Crystal, Space group, Case, Functional, Remark, Result
m-ZrO2, -, "Nb_Zr-Si_Zr, charge 0, spin 1/2, about C1 symmetry, nucleus: O with 1 Nb at 2.01 Å and 2 Zr at 2.09 to 2.13 Å, 2.01 Å from the atom with the most spin", HSE, -, isotropic hyperfine parameter a for ¹⁷O 1.91 MHz; ¹⁷O dipolar hyperfine coupling T (A∥ = a_iso + 2T) -4.53 MHz; ¹⁷O quadrupole coupling constant 2.36 MHz; η_Q 0.70; spin-up minus spin-down electron count in the atom's Voronoi cell 0.034 electrons; PAW-sphere p spin population of the atom 0.007 electrons
alpha-quartz SiO2, -, "Sn_Si-Cu_i, charge +2, spin 1/2, about C1 symmetry, nucleus: Cu with 4 O at 1.87 to 2.22 Å, part of the defect and with the most spin", r2SCAN on HSE06 geometries, not checked against measurements, e²Qq/h for ⁶³Cu -67.6 MHz
4H-SiC, -, "C_i-N_i, ground-state configuration in each charge state", r²SCAN, not checked against measurements, "lowest principal value of the force dipole tensor at defect charge q = -1, Fermi level at the top of the valence band (positive when it dilates the crystal) 12.1 eV; intermediate principal value of the elastic dipole tensor (positive = expansive) for charge state -1, Fermi level at the VBM 19.1 eV; P_max(q = -1, E_F = E_VBM), largest eigenvalue of the elastic dipole tensor (positive = expansion) 53.4 eV"
Sr interstitial in a-Si2N2O, -, "charge state 0, averaged over cells", r²SCAN, a learned potential made the glass, "Bader charge of strontium (Sr) at the saddle point of the diffusion hop 1.56 e; M_tot (migration transition state) 0.0 μ_B; NN distance of Sr (migration transition state, TS) 2.25 Å; deformation energy of the glass at the diffusion transition state 7.69 eV"
amorphous oxide of Ga and Zn in the atomic ratio 1:5, -, "Zn atom (bonded to 4 O; 2.46 Å from the defect) at interstitial H (charge +1; as a hydroxyl; nearest metals Zn at 2.3 Å, Zn at 2.3 Å, Zn at 2.5 Å, Zn at 2.6 Å and Zn at 2.6 Å)", r²SCAN, "not checked against measurements; a learned potential made the glass; without the cell's charged background, about 0.2 eV higher per unit of positive charge; with the core hole its sign may differ", initial-state Zn 1s binding energy relative to the average for zinc in the defect-free film 0.28 eV; initial-state zinc 1s core-electron binding energy minus that of the same atom without the defect 0.24 eV
α-Al2O3, -, "C_O-Hf_Al, charge 0, spin 1/2, about C1 symmetry, nucleus: O with 4 Al at 1.86 to 1.97 Å, 2.63 Å from the atom with the most spin", DD-PBE0 on HSE06 geometries, -, isotropic hyperfine parameter a for ¹⁷O -25.4 MHz; ¹⁷O dipolar hyperfine coupling T (A∥ = a_iso + 2T) -5.40 MHz; ¹⁷O quadrupole coupling constant 2.19 MHz; spin-up minus spin-down electron count in the atom's Voronoi cell 0.035 electrons
CH3CH2I* → CH3CHI* + H* on Cp-precovered Rh(111) (1.9 Cp/nm²), -, slab cell with a surface area of 1.57 nm², harmonic transition-state theory on rev-vdW-DF2, "this method missed its lab check on clean surfaces' barriers; any barrier to entering the layer is left out; only an estimate, as no saddle converged; may be too fast, as any rise to the separated fragments isn't counted; a reactant or product has no intact minimum; further bonds break past the saddle", "log10 of the reactive sticking coefficient at 300 °C, neglecting site blocking by the layer 0.0"
"thermal ALD of Pt on Pt(111) from Pt(MeCp)(CH3)3, then O2, then H2", -, "doses: 10 Pa for 2 s then 100 Pa for 10 s then 100 Pa for 10 s, with 5 s purges", a mean-field microkinetic model on optB88-vdW//rev-vdW-DF2 (worse than guessing on published processes), "this model missed its lab check; the model has no sink for the precursor's carbon, so any that stays limits growth; no sign that the precursor is stable", T_max of the ALD window (temperature scan from 50 to 400 °C) 400 °C
antiparallel AbbA CbbC stacking of bilayer GaSe-prototype AlTe, -, "sites labeled bottom to top, uppercase for anions and lowercase for cations", rev-vdW-DF2, not checked against measurements, ω_shear (rigid layers) 14.0 cm^-1; interlayer breathing frequency ω_LB in the rigid-layer model 23.5 cm^-1
clean Cu(111), -, "band of the Mo-O stretch of O bonded to Mo (one mode per cell) at the reacting site after the step MoOCl4 → MoOCl3* + Cl*, 0.9 nm² per periodic cell", r2SCAN+rVV10, such values missed their lab check in r2SCAN+rVV10; the product may have lower forms, harmonic vibrational wavenumber ν̃ 1003 cm^-1
"free-standing ZrO2 slab (parent phase: polar orthorhombic Pca21, orientation: (100), cation layers: 6)", -, "polar c direction, nothing adsorbed, each 51 Å² 1×2 cell with 1 O vacancy and 1 Ba in place of Zr, Ba in the top cation plane", one-shot HSE06 on r2SCAN+rVV10 orbitals and geometries, not checked against measurements; the doped film is only metastable; the k-mesh can miss a band edge, "ionisation potential of the dopant-side surface 6.61 eV; ionisation energy of the far face 8.35 eV; electron affinity χ on the dopant side 1.79 eV; electron affinity (E_vac − E_C), far face 3.53 eV; theoretical E_g (counting any surface states) 4.82 eV"
TaN, P-62m, "Co_N center, chemical potentials bounded by the elemental phases or spontaneous vacancy formation, competing compounds not considered", PBEsol on r2SCAN geometries, not checked against measurements; may not be converged with the cell's size, heat of solution of bulk cobalt at the Ta-rich limit 3.68 eV; heat of solution of bulk cobalt at the N-rich limit 6.37 eV
α-GaN, -, "Cu_Ga center, neutral defect with 2 unpaired electrons", r2SCAN + T-matrix, "not checked against measurements; leaves out scattering by the defect's spin or reorientation; rough, as its electronic state depends on the k-points", "lowest resonance frequency in phonon scattering from the phase shifts, including broad resonances 8.0 THz"
Y2Si2O7 in non-crystalline form, -, "one Kr atom, static geometry at the minimum-energy site of one simulation cell, centre 2.58 Å from the closest atom of the guest-free glass, closest contact Kr···O = 2.79 Å", r2SCAN+rVV10, a learned potential made the glass, net charge on the Kr atom by Bader partitioning 0.00 e; maximum host-atom displacement 0.26 Å; deformation energy of the glass 0.27 eV
Si-terminated TaSi2(10-12) with one Si atom in the surface plane replaced by Rh, -, relaxed Rh position: off-site, rev-vdW-DF2, this method missed its lab check on pure metals, "ΔE_sub (Rh from Rh(s), Si to Si(s)) 1.16 eV; E_segr from a like site at 4.2 Å depth to this site (negative if exothermic) 0.02 eV"
amorphous oxide of Ga and Zn in the atomic ratio 5:1, -, "O atom (of a hydroxyl; neighbours Ga at 1.86 Å (which has 4 O), Ga at 1.90 Å (5 O); H at 0.983 Å; 0.98 Å from the defect) at interstitial H (charge +1; as a hydroxyl; nearest metals Ga at 2.4 Å, Ga at 2.6 Å, Ga at 2.6 Å, Ga at 2.8 Å and Ga at 3.4 Å), 1 eV broadening, energies calibrated against the measured ZnO peak", r2SCAN with half a core hole, such values missed their lab check; a learned potential made the glass; includes a lasting rearrangement of the glass, "E_onset (O K-edge, σ = 0.25 Mb) 534.69 eV; center of gravity of the O K-edge absorption from 528 to 548 eV 540.75 eV; O K-edge XAS peak position (only peak) 540.8 eV"